Simulation summary

reaction WOF4(g) + 5 SiH3N(CH3)2(g) → WSi2(s) + 5 CH3NCH2(g) + 2 SiF2(g) + SiO(g) + 10 H2(g) / CCSD(T) with measured sublimation enthalpies and rev-vdW-DF2's formation energy of the solid / heat of reaction at 298 K (ΔH): 5.86 eV
non-crystalline Ga-Zn oxide of metal composition Ga:Zn = 1:2, Zn atom (with a share of the trapped electrons; neighbours O at 1.91, 2.05 and 2.31 Å; nearest metal Zn at 2.34 Å; 4.9 Å from the defect) at interstitial H (charge -1; as a hydroxyl; nearest metals Zn at 2.4 Å, Zn at 2.4 Å, Zn at 2.4 Å, Zn at 2.7 Å and Ga at 2.9 Å) / HSE06 on r2SCAN geometries (remark: such values missed their lab check; a learned potential made the glass; it may ionize in a larger cell; metals trap two of the electrons, and in HSE06 such forms are almost never as stable as charge +1; includes a lasting rearrangement of the glass; the sign means little, as η is near 1) / C_Q (e²qQ/h) of ⁶⁷Zn: -30.7 MHz / EFG tensor asymmetry: 0.93
amorphous In-Ga-Zn oxide (In:Ga:Zn = 3:2:1), Ga atom (bonded to 4 O; 3.34 Å from the defect) at interstitial H (charge +1; as a hydroxyl; nearest metals In at 2.5 Å, In at 2.5 Å, In at 2.6 Å, In at 3.1 Å and Ga at 3.3 Å) / HSE06 on r2SCAN geometries (remark: such values missed their lab check; a learned potential made the glass) / ⁷¹Ga QCC (C_Q): 22.1 MHz
dimerized Si(100) slab (2×1 reconstruction, one terminal H per dimer atom), band of the skeletal bend at C bonded to three C and N (mixed with the motion of the slab's own bonds; the lower in wavenumber of 2 such; 3 modes per cell) at the reacting site after the step Si-H* + Mo(NtBu)2(NMe2)2 → Si-Mo(NtBu)2(NMe2)* + HNMe2, cell covering 1.2 square nanometres / DFT (PBEsol) (remark: not checked against measurements; the product may have lower forms; rough, from few k-points) / absolute IR intensity A per cell (E ∥ surface, both directions summed): 4.3 km/mol
tetragonal SrTiO₃(001) (clean, TiO₂-terminated), etch step *TiF3 + HF(g) → *TiF3-F + H (on 1 O), where F is shared with Ti, Sr and Sr (HF splitting its H-F bond; once the site has reacted with 3 HF), simulation cell with a 1.21 nm² cross-section parallel to the surface / ωB97M-V//r2SCAN+rVV10 (remark: not checked against measurements) / activation energy barrier, intermediate as reference: 0.52 eV / relative energy of the transition state, with the separated reactants as zero: -0.45 eV
rearranged form of amorphous Si3N4 with F and NH, one impact of a neutral 15 eV Ar atom, incident along the normal, on a line that passes 1.77 Å from H 0.7 Å above the top and 1.30 Å from N at the top, slab at 0 K, depths below the host's highest atom, negative above it / r2SCAN molecular dynamics (remark: one trajectory, not a mean; a learned potential made the glass) / projectile–nearest-atom separation at 55.3 fs: 2.28 Å / projectile–nearest-atom separation at 76.3 fs: 2.25 Å / projectile–nearest-atom separation at 118.3 fs: 2.24 Å / projectile–nearest-atom separation at 137.8 fs: 2.17 Å / projectile–nearest-atom separation at 157.3 fs: 2.60 Å / projectile–nearest-atom separation at 196.3 fs: 3.55 Å
m-HfO₂(001) between two TaN(001) contacts, O atom (bonded to 1 Al at 1.81 Å and 2 Hf at 1.96 to 2.12 Å; bonded to the added Al; 2.0 Å into the monoclinic HfO2(001) from the electrode's outer plane) at Al on Ta's site (0.3 Å outside the electrode's outer plane) in a stack / r2SCAN ΔSCF (remark: atoms' shifts narrowly missed their lab check; one small model of the interface; the stack has a lower, rebuilt form; includes a wider rearrangement of the stack; the oxide's binding energies are probably too high) / O 1s CEBE (zero at EF, scale calibrated to one measured line): 532.12 eV
step in which adsorbed CH₃C(O)₂CHC(CH₂)O and adsorbed O react to give adsorbed CH₃C(O)₂CHC(CH)O and adsorbed OH on Rh(100) / r2SCAN+rVV10//rev-vdW-DF2 (remark: the same calculation in rev-vdW-DF2 missed its lab check) / activation barrier with respect to the separately adsorbed reactants: 1.48 eV
cubic GaP, Hg incorporated on the Ga sublattice (Hg_Ga), charge 0, spin 1/2, about Cs symmetry, nucleus: P with 3 Ga at 2.33 to 2.34 Å and 1 Hg at 2.54 Å, with the most spin / hybrid DFT (HSE06) (remark: probably depends on the cell's size; sensitive to the k-mesh) / site spin magnetisation (Voronoi-cell integration): 0.208 electrons / s-orbital spin population in the atom's PAW sphere: 0.005 electrons / integrated p spin density inside the atomic PAW sphere: 0.122 electrons
Al₀.₂₅Ga₀.₇₅N(0001) with an overlayer of Al₂O₃, Al atom (bonded to 3 N at 1.87 to 1.89 Å and 1 S at 2.24 Å; bonded to the added S; 1.7 Å into the Al0.25Ga0.75N from the interface at the N face (000-1) of Al0.25Ga0.75N) at an N dangling bond (backed by two Ga and one Al) with S in place of the N (charge 0; 0.6 Å into the Al0.25Ga0.75N from the interface at the N face (000-1) of Al0.25Ga0.75N) in a stack / r2SCAN ΔSCF on HSE06 geometries (remark: atoms' shifts narrowly missed their lab check; one small model of the interface; the glass has partly ordered; the frozen core made Al's shifts 12% off in test molecules) / Al 2p binding energy shift with respect to the same atom without the defect: 0.02 eV
amorphous In-Ga-Zn-O (In:Ga:Zn = 2:1:3), O atom (bonded to 1 In and 2 Zn at 1.87 to 2.05 Å), defect-free, melt-quenched sample 7 / HSE06 on r2SCAN geometries (remark: such values missed their lab check; a learned potential made the glass) / ¹⁷O quadrupolar coupling constant C_Q: 5.77 MHz
interstitial H near the SiO₂/GaN(1-100) interface, 1.9 Å deep in the amorphous SiO₂ measured from interface #2, number of bonds: 1 to O for charge +1 e, 1 to Si for charge -1 e / DFT (r2SCAN) (remark: one site in one model; shallow levels aren't counted) / stable charge from the valence band maximum to the conduction band minimum of GaN: 1 e
hydroxylated (101) face of α-cristobalite SiO₂ with 4.9 OH nm⁻² present as single silanols, band of the O-C stretch of CH3 bonded to O (mixed with the Si-O stretch of O bonded to C and Si; 3 modes per cell) at the reacting site after the step O-H* + Si(nPr)(OMe)3 → O-Si(OMe)3* + C3H8, cell covering 1.6 square nanometres / rev-vdW-DF2 (remark: such values missed their lab check in r2SCAN+rVV10; the product may have lower forms) / harmonic vibrational frequency (intensity-weighted average): 1063 1/cm
gaseous GeH3(iPr), name: isopropylgermane / G0W0@ωB97X-D3(BJ)//ωB97X-D3(BJ) (remark: not checked against measurements) / electron binding energy of occupied level 11, numbered downward from the highest with degenerate levels taken together: 22.5 eV / electron binding energy of occupied level 12, numbered downward from the highest with degenerate levels taken together: 24.9 eV
CoSi₂ (Fm-3m, #225), B trapped at a vacancy of Si, B adjacent to 4 Co and 3 Si, including the cost of creating the vacancy, B₂H₆ as B source with H₂ as by-product, elemental reservoir for the removed Si / RPBE on rescaled r2SCAN geometries (remark: not checked against measurements) / solution energy without ZPE correction: 1.78 eV / solution energy including r2SCAN zero-point energy: 1.43 eV
non-crystalline In-Zn oxide of metal composition In:Zn = 1:2, O atom (neighbours Zn at 1.94 Å (which has 5 O), Zn at 1.97 Å (4 O), Zn at 1.97 Å (5 O), Zn at 2.02 Å (4 O); 2.39 Å from the defect) at interstitial H (charge -1; as H on metal; nearest metals Zn at 1.7 Å, Zn at 1.7 Å, Zn at 2.6 Å, Zn at 2.7 Å and Zn at 2.9 Å) / HSE06 on r2SCAN geometries (remark: such values missed their lab check; a learned potential made the glass; usually not the lowest form at this charge; includes a lasting rearrangement of the glass) / ¹⁷O quadrupolar coupling constant C_Q: 2.16 MHz / EFG tensor asymmetry: 0.48
6-atom magnesium nucleus on the clean RuO₂(110) surface, no reaction with the surface / DFT (PBEsol) (remark: the same calculation in r2SCAN+rVV10 missed its lab check; a larger cell may hold a lower, longer shape; rests on an intact structure that is metastable against reacting with the surface; the slab's magnetism may be an artefact) / total energy difference, heaped or upright configuration minus flat-lying configuration: 1.94 eV
the reaction CHNH* → CH* + NH* on Al/Cu-terminated θ-CuAl2(101) / rev-vdW-DF2 (remark: not checked against measurements) / ΔE_rxn (species adsorbed separately): -0.44 eV
I-loss step SiBrI₂* → SiBrI* + I* on the ScSi(010) slab (Sc/Si-terminated, bulk cell edges c < a < b) / optB88-vdW//rev-vdW-DF2 (remark: not checked against measurements) / ΔE_rxn (species adsorbed separately): -1.04 eV
As vacancy near the Al₂O₃/Ga-terminated GaAs(001) interface, GaAs side of interface 1 (upper cation-terminated (001) face, against Al₂O₃), 1.7 Å deep, coordinated by 4 Ga / hybrid DFT (HSE06) (remark: one site in one model; the defect moves or rebonds away from this site; includes a wider rearrangement of the stack; not converged with the cell's size; this method missed its lab check) / effective electron correlation energy, U_eff, of the defect in charge state -1: 0.59 eV / effective electron correlation energy, U_eff, of the defect in charge state -2: -0.90 eV
non-crystalline Ga-Zn oxide of metal composition Ga:Zn = 1:5, O atom (neighbours Zn at 1.88 Å (which has 4 O), Zn at 1.95 Å (4 O), Zn at 1.97 Å (4 O), Zn at 2.34 Å (5 O)), undefected host, quenched structure no. 2, broadening width 1 eV, energies corrected to reproduce the experimental peak in ZnO / r2SCAN with half a core hole (remark: not checked against measurements; a learned potential made the glass) / cross section at the 1st of 3 maxima in the O K-edge NEXAFS spectrum: 1.14 Mb / maximum cross-section σ_max of O K-edge absorption peak 2 of 3: 1.20 Mb / oxygen K-edge X-ray absorption cross section at peak 3 of 3: 0.52 Mb
surface reaction N(CH₃)₂_ad → CH₃NCH₂_ad + H_ad on Al-terminated Al₃Ti(110) in the presence of 11.4 coadsorbed C per nm², 1.4 nm² of surface per periodic cell / r2SCAN+rVV10//rev-vdW-DF2 (remark: the same calculation in rev-vdW-DF2 missed its lab check on clean surfaces' barriers; the surface itself rearranges; the barrier may be too high, as the path starts above the reactants' lowest state; may include a further rebuilding of the surface) / reverse activation barrier from the separately adsorbed products: 0.98 eV
anatase (TiO₂), Al–H complex (Al_Ti–Hᵢ), charge +1, spin 1/2, about Cs symmetry, nucleus: O with 1 Al at 1.92 Å and 2 Ti at 1.92 to 1.97 Å, 2.63 Å from the atom with the most spin, mean of 2 alike / DD-PBE0 on HSE06 geometries (remark: a lower, rearranged state exists) / ¹⁷O A_iso: -9.78 MHz / anisotropic ¹⁷O hyperfine coupling constant b (A∥ = a + 2b): -7.63 MHz / ¹⁷O quadrupole coupling constant: -1.58 MHz / site spin magnetisation (Voronoi-cell integration): 0.044 electrons
Ge-Si bond oxidation in an aqueous medium with H₂O₂ as the oxidizing agent (SiGe represented by a GeH₂(SiH₃)-SiH₃ cluster), 1 further explicit water, etchant at 1 mol/L, multistep oxidation / PBE0-D3(BJ)/SMD//B3LYP-D4 (remark: this method missed its lab check; ωB97M-V's barriers for Ge and SiGe are far above those from measured etch rates) / Δ‡G at 25 °C (greatest increase from the reactants or any preceding local minimum): 141.3 kJ mol⁻¹ / log10 of the pseudo-first-order Eyring rate constant per bond in s⁻¹ at 25 °C and 1 mol/L etchant: -12.0